crystal, symmetry, case, theory, remark, result
Ta2N, P-31m, "dissolved Na, rich limits set by the pure elements or spontaneous vacancies, ignoring other compounds", RPBE on r²SCAN geometries, the same calculation in r2SCAN missed its lab check, "equilibrium activation energy of diffusion by Ta vacancies, from its most stable site (Ta-rich) 5.82 eV; equilibrium activation energy of diffusion by Ta vacancies, from its most stable site (N-rich) 4.64 eV"
tantalum hemicarbide, "P-3m1, no. 164", "Mg solute, element-rich limits at μi = μi(pure element) or where a vacancy formation energy reaches zero, other compounds neglected", PBEsol on r²SCAN geometries, the same calculation in r2SCAN missed its lab check, "equilibrium activation energy of diffusion by Ta vacancies, from its most stable site (Ta-rich) 8.58 eV; equilibrium activation energy of diffusion by Ta vacancies, from its most stable site (C-rich) 7.58 eV"